Simulation summary

Calculations on Rh(NH2) → Rh + NH2 (gas phase) with ωB97M-V//ωB97X-D3(BJ) (remark: not checked against measurements; a ground state's spin is unsure; an atom's spin-orbit lowering may be too small) yield an energy required to break the bond at T = 0 K of 2.74 eV.
With r2SCAN + defect scattering theory, we obtain for an Al-site vacancy in Al3Nb in I4/mmm, no. 139 (Wyckoff position 2b (Al), D0_22 phase) (remark: not checked against measurements; only the initial slope, as a whole at.% may add far less; may not be converged with the cell's size) a direction-averaged residual resistivity per atomic percent in the dilute limit of 163 μΩ cm per at.%, a dρ_0,a/dc (c → 0) of 151 μΩ cm per at.% and a c-axis residual resistivity per atomic percent in the dilute limit of 188 μΩ cm per at.%.
Calculations on the gas-phase dissociative ionization e⁻ + SiH3(SiMe3) → SiH3 + SiMe3⁺ + 2 e⁻ with B2GP-PLYP-D3(BJ)//ωB97X-D3(BJ) (remark: not checked against measurements) yield a thermodynamic energy threshold E_thr at 0 K of 9.47 eV.
With HSE06-D3(BJ)//r2SCAN+rVV10, we obtain for the reaction Si2H6(g) → Si2H5* + H* (dissociative adsorption) at the two atoms of one dimer (bare Si and bare Si) on clean Ge(001)-2×1, with its top layer of Si (2.56 nm² cell) (remark: r2SCAN+rVV10 missed its lab check on barriers) an E_a (relative to the adsorbed state) of 0.23 eV, a ΔE‡ measured from the infinitely separated reactants of -0.57 eV, an E_a,rev of 2.07 eV and an overall activation energy, largest rise from any state to a later one of 0.23 eV.
Calculations on Tl on Ga's site at the intrinsic stacking fault on (111) in GaAs in F-43m (charge 0, relative to its site in the bulk) with r2SCAN (VASP) (remark: not checked against measurements) yield a relative energy of the site with local hexagonal stacking 0.4 Å from the fault midplane on the cation-face side of -0.038 eV, a relative defect energy ΔE at a hexagonal (h) site 2.9 Å from the fault mid-plane towards the anion-polar face of -0.028 eV, an E_seg (cubic stacking, 3.7 Å from the fault midplane toward the cation face) of -0.005 eV and an E_seg (cubic stacking, 10.2 Å from the fault midplane toward the cation face) of 0.000 eV.
With ωB97M-V//ωB97X-D3(BJ), we obtain for the gas-phase dissociative ionization e⁻ + TiCpMe3 → TiMe3⁺ + Cp + 2 e⁻ (remark: not checked against measurements) a thermodynamic energy threshold E_thr at 0 K of 10.65 eV.
With rev-vdW-DF2, we obtain for a 4-monolayer-thick WS2 film stacked AbA/BcB/AbA/BcB from bottom to top (anions in capital letters, lowest plane first, gate-doped equally from both sides, carrier distribution at 300 K, atoms not allowed to move, steps give the vacuum over the slab relative to that under it, both extrapolated to the plane equidistant from the topmost and bottommost atoms) (remark: the same calculation in r2SCAN+rVV10 missed its lab check) a Δφ (3×10¹³ holes/cm²) of -56.7 mV, a Δφ (1×10¹³ holes/cm²) of -65.7 mV, a Δφ (0.3×10¹³ holes/cm²) of -63.4 mV, an electrostatic potential jump in the absence of free carriers of -60.9 mV, a potential step at an electron density of 0.3×10¹³ cm⁻² of -61.2 mV and a potential step at an electron density of 1×10¹³ cm⁻² of -56.0 mV.
Calculations on the reaction benzotriazole → C6H4N3* + H* (by N-H scission) on amorphous Al2O3 with 7.2 OH per nm² (1.11 nm² cell, gas at 10 Pa) with transition-state theory on HSE06-D3(BJ)//r2SCAN+rVV10 (remark: r2SCAN+rVV10 missed its lab check on sticking probabilities; a higher saddle may lie on the way; includes a surface proton's move; one patch of a glass that a learned potential made; other bonds change too; the slab has a lower form; with estimated vibrations) yield a log k (base 10, k in s⁻¹) for the surface reaction from the adsorbed state at 250 °C of 7.8.
Calculations on 4H-SiC (space group P6₃mc) with 0.781% of the Si atoms replaced by Te (3.8×10²⁰ cm⁻³) (neutral dopant in a periodic supercell, hexagonal site with 4 C neighbors, undoped r2SCAN lattice parameters, 3m site symmetry, without SOC) with LAK on r2SCAN geometries (remark: not checked against measurements; another form is close in energy, and other methods may prefer it) yield an electron–dopant scattering potential (rms matrix element × cell volume) for states 1.18 Å⁻¹ apart and 0.00 eV from the band edge of 50 eV Å³.
Calculations on the O atom (of those within 4 Å) whose 1s level changes most at an O vacancy (charge +2) in low-density amorphous InGaZnO4 (5.53 g/cm³) with r2SCAN ΔSCF (remark: not checked against measurements; a learned potential made the glass; without the cell's charged background, about 0.2 eV higher per unit of positive charge; some sites include a lasting rearrangement of the glass) yield an avg. ΔBE(O 1s) (32 sites, vs. mean O BE of the defect-free film) of 0.44 eV, an O 1s core-level shift (CLS) from the mean O 1s BE of the defect-free film, minimum across 32 sites of -0.92 eV, an E_b(O 1s, highest of 32 sites) − E_b(O 1s, defect-free film mean) of 1.53 eV, a mean O 1s binding-energy shift of the 5 sites coordinated by 2 In and 1 Ga, referenced to the mean for O in the defect-free film of 0.12 eV, an average O 1s binding energy shift of the 3 O atoms coordinated by 2 In, 1 Ga and 1 Zn, with respect to the O average in the defect-free film of 0.65 eV and an average O 1s binding energy shift of the 4 O atoms coordinated by 1 In, 1 Ga and 1 Zn, with respect to the O average in the defect-free film of 0.29 eV.
With DFT-PBEsol, we obtain for P21/c Hf0.5Zr0.5O2 with 6.25% of the cations replaced by Al, charge-balanced by O vacancies at 1.56% site concentration (epitaxial constraint: polar phase (001), biaxial strain +2%, orientation of lowest energy for this phase, 1 SQS, Hf15Zr15Al2O63) (remark: not checked against measurements) a pseudocubic short-axis length of 5.115 angstrom, a middle pseudocubic lattice parameter of 5.117 angstrom and a longest pseudocubic lattice parameter of 5.335 angstrom.
With DFT (r2SCAN), we obtain for Mg substituting for Al at the (110) antiphase boundary in RhAl in Pm-3m, no. 221 (1/2[1-11] translation, with the structure then moved off ideal parallel to the fault plane) (remark: not checked against measurements) a segregation energy at the site closest to the fault plane (negative = bound) of 0.448 eV and a segregation energy at the lowest-energy site near the fault (negative = bound) of 0.201 eV.
Calculations on IrI2(ads) → IrI(ads) + I(ads) on the Ir(111) surface with rev-vdW-DF2 (remark: this method puts whole depositions too far uphill) yield a reaction energy at infinite separation of the adsorbed species of -0.09 eV.
Calculations on polar orthorhombic (Pca21) ZrO2 with Ca on 3.12% of the cation sites and compensating vacancies on 1.56% of the O sites (no applied stress, Zr31CaO63 quasirandom supercell (one configuration), homogeneous reversal via polar-spacer layer interchange) with HSE06 on r2SCAN+rVV10 geometries yield a calculated VBM–CBM gap (at the transition state) of 5.27 eV.
Calculations on inward diffusive transport of O at the mixed Co–Si termination of CoSi(100) (1.3 × 10¹⁴ O atoms/cm², migration from the most favorable site no deeper than 2.15 Å to the most favorable one 2.15–4.3 Å deep) with rev-vdW-DF2 (remark: not checked against measurements; a lower route may have been missed) yield an overall activation barrier E_a (not ZPE-corrected) of 1.44 eV, a zero-point energy correction to the barrier of -0.03 eV and a kinetic prefactor (300 °C) of 9.8e+12 s⁻¹.
Calculations on Sn on the Si site next to interstitial H in quartz (SiO2) in P3221, no. 154 (charge +1, C1 symmetry, local vibrational mode: the 2nd highest of 2, a bend or wag of H across its bond to O) with PBEsol at r2SCAN's lattice (remark: may lie within the host's longitudinal optical band) yield a harmonic wavenumber ν̃ of 1217 cm⁻¹.